First-principles data

We ran HISS on In-deficient site (V_In) with 2 H added, close to the a-HfO2/a-In2O3 interface (distance from interface 1 into the amorphous In2O3: 0.8 Å) (remark: one site in one model; a metastable level in HSE06; the same calculation in HSE06 missed its lab check) and found that its (0/-1) charge transition level above the VBM of amorphous In2O3 is 1.28 eV.